DFT results

Task: estimate the PET-MAD-S 1.6 (machine-learned potential) result for trigonal TaWMo3P5 (space group P3m1) (biaxially strained by -0.8% in the (10-10) plane).
Answer: strain-induced change in total energy 2.450 meV/atom and mean in-plane stress (negative in compression) -3.406 GPa

Task: estimate the r2SCAN meta-GGA result for AlF3 (space group Pm-3m) (+2% biaxial strain in the (001) plane).
Answer: strain-induced change in total energy 8.847 meV/atom and mean in-plane stress (negative in compression) 6.565 GPa

Task: estimate the GGA-PBEsol result for GaAlO3 (space group R32) (+1% biaxial strain in the (0001) plane).
Answer: strain-induced change in total energy 2.667 meV/atom and mean in-plane stress (negative in compression) 4.954 GPa

Q: What does PET-OMat-S (machine-learned potential) give for tetragonal PdNiZn2 (space group P4/mmm) (-1.6% [110] uniaxial strain)?
A: The strain-induced change in total energy is -0.254 meV/atom and the tension-positive uniaxial stress is 1.093 GPa.

Q: What does rigid-ion Morse (force field) give for trigonal ordered Mg0.5Zn0.5O (space group P3m1) (+3% [0001] uniaxial strain)?
A: The strain-induced change in total energy is 2.755 meV/atom and the tension-positive uniaxial stress is 2.745 GPa.

Q: What does GGA-PBE give for a two-dimensional crystal of TiSnS4 (+3% in-plane biaxial strain)?
A: The strain-induced change in total energy is 15.03 meV/atom and the mean in-plane 2D stress (positive = tensile) is 2.141 N/m.

Q: What does PBE+D3(BJ) give for wurtzite AlAs (space group P63mc) (+3% biaxial strain in the (0001) plane)?
A: The strain-induced change in total energy is 19.61 meV/atom and the mean in-plane stress (negative in compression) is 4.430 GPa.

Task: estimate the RPBE result for orthorhombic Ba3Ti2SnO9 (space group Cmm2) (+1.2% [010] uniaxial strain).
Answer: strain-induced change in total energy 1.464 meV/atom and tension-positive uniaxial stress 2.665 GPa

Task: estimate the GGA-PBEsol result for rhombohedral zinc germanium arsenide (space group R3m) (+5.4% shear, axes [1-100] and [0001]).
Answer: strain-induced change in total energy 5.706 meV/atom and τ_shear 1.458 GPa

Q: What does PBE+D3(BJ) give for monoclinic ordered W0.75Mo0.25Se1.25Te0.75 (space group Pm) (+5.4% shear, axes [010] and [001])?
A: The strain-induced change in total energy is 4.682 meV/atom and the τ_shear is 1.196 GPa.

Q: What does PET-OMat-S (machine-learned potential) give for 10H-zinc sulfide (biaxially strained by -3% in the (10-10) plane)?
A: The strain-induced change in total energy is 15.13 meV/atom and the mean in-plane stress (negative in compression) is -4.012 GPa.

Task: estimate the MACE-MPA-0 (machine-learned potential) result for tetragonal LaNi2P2 (space group I4/mmm) (+1.2% shear, axes [110] and [001]).
Answer: strain-induced change in total energy 0.565 meV/atom and τ_shear 0.987 GPa

Task: estimate the rev-vdW-DF2 result for monoclinic ordered PbS0.25Se0.25Te0.5 (space group C2/m) (-0.75% [100] uniaxial strain).
Answer: strain-induced change in total energy 0.236 meV/atom and tension-positive uniaxial stress -0.321 GPa

Q: What does DFT-LDA give for trigonal MgZn2S3 (space group P3m1) (biaxially strained by +2% in the (0001) plane)?
A: The strain-induced change in total energy is 6.565 meV/atom and the mean in-plane stress (negative in compression) is 2.783 GPa.

Task: estimate the PBEsol+D3(BJ) result for trigonal Al2NP (space group P3m1) (biaxially strained by -1% in the (0001) plane).
Answer: strain-induced change in total energy 2.248 meV/atom and mean in-plane stress (negative in compression) -2.465 GPa

Q: What does GFN1-xTB (tight binding) give for InAl3P2As2 (space group R3m) (-2.25% biaxial strain in the (0001) plane)?
A: The strain-induced change in total energy is 9.646 meV/atom and the mean in-plane stress (negative in compression) is -3.114 GPa.

Task: estimate the GGA-PBEsol result for InGaAs2 (space group P3m1) (+0.75% biaxial strain in the (11-20) plane).
Answer: strain-induced change in total energy 0.955 meV/atom and mean in-plane stress (negative in compression) 0.884 GPa

Q: What does GFN1-xTB (tight binding) give for trigonal ordered Ge0.75Si0.25 (space group P3m1) (+2.4% (0001) biaxial strain, out-of-plane dimension fixed)?
A: The strain-induced change in total energy is 13.90 meV/atom and the mean in-plane stress (negative in compression) is 3.629 GPa.

Task: estimate the GGA-PBEsol result for rhombohedral ordered Ge0.25Si0.75 (space group R3m) (-2.4% [0001] uniaxial strain).
Answer: strain-induced change in total energy 6.478 meV/atom and tension-positive uniaxial stress -4.134 GPa

Task: estimate the PET-MAD-S 1.6 (machine-learned potential) result for monoclinic AlCu (space group P2_1/m) (biaxially strained by -2% in the (010) plane).
Answer: strain-induced change in total energy 5.722 meV/atom and mean in-plane stress (negative in compression) -3.457 GPa

Task: estimate the PET-OMat-S (machine-learned potential) result for Ba4BiSb (space group I4mm) (-1% biaxial strain in the (001) plane).
Answer: strain-induced change in total energy 1.080 meV/atom and mean in-plane stress (negative in compression) -0.393 GPa

Q: What does GFN1-xTB (tight binding) give for 3C-silicon carbide (-1% [001] uniaxial strain)?
A: The strain-induced change in total energy is 0.860 meV/atom and the tension-positive uniaxial stress is -2.430 GPa.

Q: What does MACE-MPA-0+D3(BJ) (machine-learned potential) give for orthorhombic BaPbZr2O6 (space group Amm2) (biaxially strained by +4.5% in the (001) plane)?
A: The strain-induced change in total energy is 47.78 meV/atom and the mean in-plane stress (negative in compression) is 10.68 GPa.

Q: What does MACE-MPA-0 (machine-learned potential) give for Sr2HfTiO6 (space group P4/m) (+1.5% biaxial strain in the (001) plane, other dimensions held)?
A: The strain-induced change in total energy is 6.401 meV/atom and the mean in-plane stress (negative in compression) is 5.038 GPa.

Q: What does GGA-PBE give for trigonal ordered Sn0.375Si0.125Ge0.5 (space group P3m1) (-1.5% (11-20) biaxial strain, out-of-plane dimension fixed)?
A: The strain-induced change in total energy is 4.246 meV/atom and the mean in-plane stress (negative in compression) is -1.664 GPa.

Task: estimate the SevenNet-0 (machine-learned potential) result for monoclinic In2GeSiO7 (space group Cm) (biaxially strained by -2% in the (001) plane).
Answer: strain-induced change in total energy 5.168 meV/atom and mean in-plane stress (negative in compression) -3.168 GPa

Task: estimate the DFT-LDA result for orthorhombic ordered Sc0.75Al0.25N (space group Cmmm) (+2% [001] uniaxial strain).
Answer: strain-induced change in total energy 5.073 meV/atom and tension-positive uniaxial stress 7.969 GPa

Task: estimate the MACE-MPA-0 (machine-learned potential) result for a two-dimensional crystal of germanium disulfide (uniaxial ΔL/L_0 = +3% along the in-plane direction orthogonal to a shortest lattice vector).
Answer: strain-induced change in total energy 6.163 meV/atom and uniaxial stress (tension positive) 1.522 N/m

Task: estimate the GGA-PBEsol result for rhombohedral ordered LiTa0.5Nb0.5O3 (space group R-3) (biaxially strained by -1% in the (0001) plane).
Answer: strain-induced change in total energy 1.921 meV/atom and mean in-plane stress (negative in compression) -2.527 GPa

Task: estimate the GFN1-xTB (tight binding) result for WS2 (space group P63/mmc) (+4.5% biaxial strain in the (0001) plane).
Answer: strain-induced change in total energy 47.21 meV/atom and mean in-plane stress (negative in compression) 9.211 GPa

Q: What does DFT-LDA give for tetragonal ordered Ga0.5Al0.5Sb (space group P-4m2) (+1% [110] uniaxial strain)?
A: The strain-induced change in total energy is 0.557 meV/atom and the tension-positive uniaxial stress is 0.636 GPa.

Q: What does GGA-PBE give for a two-dimensional crystal of Hf2ZrS4Se2 (uniaxial strain ε_xx = +3.2%, x ∥ shortest lattice vector)?
A: The strain-induced change in total energy is 8.354 meV/atom and the uniaxial stress (tension positive) is 2.130 N/m.